{"formula": "Al6Re", "sg": "Cmcm", "case": "Re on Al's site, site of multiplicity 8 and symmetry ..m", "xc": "RPBE + dilute-defect thermodynamics", "remark": "not checked against measurements", "effective (Arrhenius) formation energy at 300 °C (stoichiometric crystal) [eV]": 2.89, "effective (Arrhenius) formation energy at 300 °C (0.2 at.% excess Al) [eV]": 4.06, "effective (Arrhenius) formation energy at 300 °C (0.2 at.% excess Re) [eV]": 1.05}
{"formula": "AlSc", "sg": "#221", "case": "Al self-interstitial, near-⟨-111⟩ Al-Al split interstitial on the Al site", "xc": "PBEsol + dilute-defect thermodynamics", "remark": "not checked against measurements", "effective (Arrhenius) formation energy at 300 °C (stoichiometric crystal) [eV]": 3.22, "effective (Arrhenius) formation energy at 300 °C (0.2 at.% excess Al) [eV]": 2.72, "effective (Arrhenius) formation energy at 300 °C (0.2 at.% excess Sc) [eV]": 3.69}
{"formula": "TaAl3", "sg": "#139", "case": "Ta vacancy defect, D0_22 structure", "xc": "r2SCAN + dilute-defect thermodynamics", "remark": "this method missed its lab check on diffusion in compounds", "effective (Arrhenius) formation energy at 300 °C (stoichiometric crystal) [eV]": 1.41, "effective (Arrhenius) formation energy at 300 °C (0.2 at.% excess Al) [eV]": 0.00, "effective (Arrhenius) formation energy at 300 °C (0.2 at.% excess Ta) [eV]": 2.47}
{"formula": "Al2Cu", "sg": "#140", "case": "Al vacancy defect", "xc": "r2SCAN + dilute-defect thermodynamics", "remark": "this method missed its lab check on diffusion in compounds", "effective (Arrhenius) formation energy at 300 °C (stoichiometric crystal) [eV]": 1.22, "effective (Arrhenius) formation energy at 300 °C (0.2 at.% excess Al) [eV]": 1.45, "effective (Arrhenius) formation energy at 300 °C (0.2 at.% excess Cu) [eV]": 0.99}
{"formula": "AlHf", "sg": "#63", "case": "Hf-on-Al antisite defect", "xc": "PBEsol + dilute-defect thermodynamics", "remark": "not checked against measurements", "effective (Arrhenius) formation energy at 300 °C (stoichiometric crystal) [eV]": 1.17, "effective (Arrhenius) formation energy at 300 °C (0.2 at.% excess Al) [eV]": 2.35, "effective (Arrhenius) formation energy at 300 °C (0.2 at.% excess Hf) [eV]": 0.00}
{"formula": "LuAl2", "sg": "#227", "case": "Al self-interstitial, non-split, open-site interstitial, lowest E_f of those found", "xc": "PBEsol + dilute-defect thermodynamics", "remark": "not checked against measurements", "effective (Arrhenius) formation energy at 300 °C (stoichiometric crystal) [eV]": 3.83, "effective (Arrhenius) formation energy at 300 °C (0.2 at.% excess Al) [eV]": 3.33, "effective (Arrhenius) formation energy at 300 °C (0.2 at.% excess Lu) [eV]": 4.33}
{"formula": "LaSi2", "sg": "I41/amd", "case": "La vacancy", "xc": "RPBE + dilute-defect thermodynamics", "remark": "the same calculation in r2SCAN missed its lab check on diffusion in compounds", "effective (Arrhenius) formation energy at 300 °C (stoichiometric crystal) [eV]": 0.72, "effective (Arrhenius) formation energy at 300 °C (0.2 at.% excess La) [eV]": 2.16, "effective (Arrhenius) formation energy at 300 °C (0.2 at.% excess Si) [eV]": -0.05}
{"formula": "Al3Ru2", "sg": "#139", "case": "Al vacancy defect, Wyckoff multiplicity 2, site symmetry 4/mmm", "xc": "RPBE + dilute-defect thermodynamics", "remark": "the same calculation in r2SCAN missed its lab check on diffusion in compounds; uses lower magnetic states in which it wasn't relaxed", "effective (Arrhenius) formation energy at 300 °C (stoichiometric crystal) [eV]": 3.28, "effective (Arrhenius) formation energy at 300 °C (0.2 at.% excess Al) [eV]": 3.99, "effective (Arrhenius) formation energy at 300 °C (0.2 at.% excess Ru) [eV]": 2.56}
{"formula": "AlMo3", "sg": "#223", "case": "Al self-interstitial, non-split, open-site interstitial, lowest E_f of those found", "xc": "RPBE + dilute-defect thermodynamics", "remark": "not checked against measurements", "effective (Arrhenius) formation energy at 300 °C (stoichiometric crystal) [eV]": 6.74, "effective (Arrhenius) formation energy at 300 °C (0.2 at.% excess Al) [eV]": 5.81, "effective (Arrhenius) formation energy at 300 °C (0.2 at.% excess Mo) [eV]": 7.67}
{"formula": "ZrAl3", "sg": "#221", "case": "Al vacancy defect", "xc": "r2SCAN + dilute-defect thermodynamics", "remark": "this method missed its lab check on diffusion in compounds", "effective (Arrhenius) formation energy at 300 °C (stoichiometric crystal) [eV]": 0.66, "effective (Arrhenius) formation energy at 300 °C (0.2 at.% excess Al) [eV]": 0.89, "effective (Arrhenius) formation energy at 300 °C (0.2 at.% excess Zr) [eV]": 0.40}
{"formula": "Ni3Si", "sg": "#221", "case": "Si self-interstitial, Si-Ni dumbbell on the Ni site, approximately along ⟨100⟩", "xc": "r2SCAN + dilute-defect thermodynamics", "remark": "not checked against measurements; uses lower magnetic states in which it wasn't relaxed", "effective (Arrhenius) formation energy at 300 °C (stoichiometric crystal) [eV]": 4.31, "effective (Arrhenius) formation energy at 300 °C (0.2 at.% excess Ni) [eV]": 5.05, "effective (Arrhenius) formation energy at 300 °C (0.2 at.% excess Si) [eV]": 3.56}
{"formula": "NiSi", "sg": "#62", "case": "Ni vacancy defect", "xc": "r2SCAN + dilute-defect thermodynamics", "remark": "this method missed its lab check on diffusion in compounds", "effective (Arrhenius) formation energy at 300 °C (stoichiometric crystal) [eV]": 1.34, "effective (Arrhenius) formation energy at 300 °C (0.2 at.% excess Ni) [eV]": 2.22, "effective (Arrhenius) formation energy at 300 °C (0.2 at.% excess Si) [eV]": 0.11}